Calculated properties

| Formula | Case | Theory | Remark | Result |
|---|---|---|---|---|
| CH₃CHI adsorbed on Mo(110) with a precoverage of 3.6 PF₃ nm⁻² | A = 1.12 nm² | optB88-vdW//rev-vdW-DF2 | the same calculation in rev-vdW-DF2 missed its lab check on clean surfaces | energy of formation from CH₄(g), HI(g) and H₂(g) 1.79 eV |
| interstitial H defect in the near-interface region of model 2 of the SiO₂/Si(001) stack | 0.1 Å within the Si at interface 1, 2 Si bonding partners in the +1 state and 1 Si in the -1 state, EF = VBM(Si), H₂ molecule as reference | HSE06 | one site in one model; includes a wider rearrangement of the stack; its rebonding leaves an atom further out short of a bond; not checked against measurements | formation energy of the defect with charge q = 0 1.31 eV; formation energy of the defect with charge q = -1 1.98 eV |
| SiHC(CH₃)(NCH₃)₂ on the Ni/Si-terminated NiSi(010) surface (b < a < c setting) | - | RPBE//rev-vdW-DF2 | the same calculation in rev-vdW-DF2 missed its lab check | E_f (vs. CH₄(g), NH₃(g), SiH₄(g), H₂(g)) 4.95 eV |
| NiCpN adsorbed on Al-terminated NiAl(100) | - | RPBE//rev-vdW-DF2 | the same calculation in rev-vdW-DF2 missed its lab check | formation energy ΔEf with respect to solid nickel and gaseous CH₄, NH₃ and H₂ 6.01 eV |
| interstitial H near the interface of pseudomorphic Si on Si0.75Ge0.25(001) | 6.8 Å into the Si from interface 1, bonded to 2 Si at charge +1, bonded to 1 Si at charge -1, Fermi level at the VBM of Si0.75Ge0.25, against H2 molecules | r2SCAN | one site in one model; its depth differs with its charge; not checked against measurements | formation energy of the defect with charge q = +1 1.23 eV |
| SiHCl₂ adsorbed on Si-terminated NbSi₂(101̄2) precovered with 5.2 I per nm² | A = 1.53 nm² | optB88-vdW//rev-vdW-DF2 | the same calculation in rev-vdW-DF2 missed its lab check on clean surfaces | energy of formation from HCl(g), SiH₄(g) and H₂(g) -2.31 eV; adsorption energy difference from the bare surface (positive if weaker) 0.20 eV |
| CH₂C(C)CH adsorbed on Al/Cu-terminated θ-CuAl₂ (101) slab | - | rev-vdW-DF2 | this method missed its lab check | ΔEf [CH₄(g)/H₂(g) reference] 5.17 eV |
| CH2 adsorbed on Si-terminated NiSi2(111) precovered with 5.2 CH3 per nm² | 1.15 nm² cell | r2SCAN+rVV10//rev-vdW-DF2 | the same calculation in rev-vdW-DF2 missed its lab check on clean surfaces | ΔEf [CH₄(g)/H₂(g) reference] 1.12 eV; adsorption energy difference from the bare surface (positive if weaker) -0.01 eV |
| CH3N(CH3)CHCH adsorbed on Co/Si-terminated CoSi2(110) | - | r2SCAN+rVV10//rev-vdW-DF2 | the same calculation in rev-vdW-DF2 missed its lab check | energy of formation from CH₄(g), NH₃(g) and H₂(g) 3.45 eV |
| interstitial O near the interface of SiO2 on Si3N4 | 1.4 Å into the amorphous Si3N4 from interface 2, bonded to 2 Si at charge +2, bonded to 2 Si at charge -2, Fermi level at the VBM of amorphous Si3N4, against O2 molecules | HISS | one site in one model; not checked against measurements | formation energy of the defect with charge q = 0 -0.40 eV |
| O vacancy near the interface of amorphous Al₂O₃ on bixbyite In₂O₃(001) | 3.0 Å into the amorphous Al2O3 from interface 1, at a site bonded to 3 Al, Fermi level at the VBM of bixbyite In2O3, against O2 molecules | HISS | one site in one model; not checked against measurements | formation energy of the defect with charge q = +1 3.37 eV; formation energy of the defect with charge q = 0 6.80 eV |
| TaH3(cyclo[CCHCHCHCH])Cp adsorbed on N-terminated ε-TaN(10-11) | - | RPBE//rev-vdW-DF2 | the same calculation in rev-vdW-DF2 missed its lab check; an adsorbate's ring lies on the surface, and has nearly left its metal | formation energy (reference species: Ta(s), CH₄(g), H₂(g)) 9.74 eV |
| V_O near the interfaces of a HfO₂/SiO₂ bilayer on Si(001) | 0.9 Å into the amorphous HfO2 from interface 3, the second interface of SiO2 with HfO2, at a site bonded to 2 Hf + 1 Si, Fermi level at the VBM of Si, against O2 molecules | HISS | one site in one model; includes a wider rearrangement of the stack; its rebonding leaves an atom further out short of a bond; not converged with the cell's size; a lower structure may be missing; not checked against measurements | formation energy of the defect with charge q = +2 4.53 eV |
| Ti(N(CH3)2)3Cp adsorbed on Si-terminated C54-TiSi2(111) precovered with 7.7 CH3 per nm² | A = 1.82 nm² | RPBE//rev-vdW-DF2 | the same calculation in rev-vdW-DF2 missed its lab check on clean surfaces | E_form vs. Ti(N(CH₃)₂)3Cp(g) 0.60 eV |
| an O vacancy in amorphous In-Sn oxide (In:Sn = 5:1) | mean over sites, Fermi level at the conduction band minimum, against ½O2 | r2SCAN | a learned potential made the glass; not checked against measurements | formation energy at charge +2 1.54 eV |
| Al(EtCp)(CH3) adsorbed on Al-terminated Ni2Al3(10-11) | - | rev-vdW-DF2 | this method missed its lab check; an adsorbate's ring lies on the surface, and has nearly left its metal | formation energy (reference species: Al(s), CH₄(g), H₂(g)) 6.19 eV |